First-principles data

compound & space group & system & functional & remark & result \\
\hline
Pt-Ni compound Pt7Ni2 & P-31m, No. 162 & (11-20)-oriented surface, 9.4 Å thick layer & r2SCAN+rVV10 & - & net magnetic moment μ 0.48 μ_B/atom \\
Ga4SiO8(001) surface & C2/m, No. 12 & 15.1 Å thick layer & r2SCAN & - & ionisation energy 6.94 eV \\
Sr-Mg-Au-Zn compound SrMgAu2Zn & C2, No. 5 & - & TM & - & electronic density of states near the Fermi level (within about 0.4 eV) 0.465 states/eV per atom \\
SnPb3S2Se2(110) surface & P4/mmm, No. 123 & 11.9 Å thick layer & PET-OMat-S (machine-learned potential) & - & γ_surf 0.10 J m⁻² \\
Mg-Rh-Ni compound MgRh2Ni & I-4m2, No. 119 & (100)-oriented surface, 7.5 Å thick layer & HSE06 & - & calculated electronic band gap 0.00 eV \\
V-Mo compound V3Mo2 & R-3m, No. 166 & (11-20)-oriented surface, 6.3 Å thick layer & HSE06 & - & E_vac − EF 4.78 eV \\
SrAgZn2In & Imm2 & (100) surface, 6.5 Å film & r2SCAN & - & γ_surf 0.79 J m⁻² \\
Mo-Ni compound MoNi4 & I4/m, No. 87 & (101)-oriented surface, 11.9 Å thick layer & PBEsol & - & γ_surf 3.11 J m⁻² \\
calcium rhodium indium germanide Ca3RhIn3Ge2 & P-62m, No. 189 & (10-10)-oriented surface, 12.7 Å thick layer & PBEsol & - & E_vac − EF 3.22 eV \\
Cd2OTe(110) surface & I-42d, No. 122 & 6.1 Å thick layer & TM & - & electron affinity χ 4.28 eV \\
magnesium nickel indium germanide Mg3NiIn3Ge2 & P31m, No. 157 & - & HSE06 & - & electronic density of states near the Fermi level (within about 0.4 eV) 0.234 states/eV per atom \\
barium manganese oxide Ba2MnO4 & I4/mmm, No. 139 & (001)-oriented surface, 13.1 Å thick layer & HSE03 & not the ground state & ionisation energy 3.67 eV \\
sodium bismuth tantalum oxide NaBi2TaO6 & R3, No. 146 & neutral tantalum on the sodium site, 40-site supercell, all Δμ = 0 relative to the elemental phases & HSE06 & doubtful: it includes the strain energy of another functional's geometry & E_f 1.71 eV \\
ScSbSe3 & P21/m, No. 11 & - & BEEF-vdW & - & calculated electronic band gap 0.84 eV \\
lead tin telluride Pb5Sn3Te8 & Cmmm, No. 65 & neutral lead vacancy (site 1 of 3), 32-site supercell, all Δμ = 0 relative to the elemental phases & optB88-vdW & doubtful: it includes the strain energy of another functional's geometry & E_f 1.89 eV \\
In2TeMoO8(010) surface & Cmmm, No. 65 & 10.4 Å thick layer & HISS & doubtful: it includes the strain energy of another functional's geometry & γ_surf 0.66 J m⁻² \\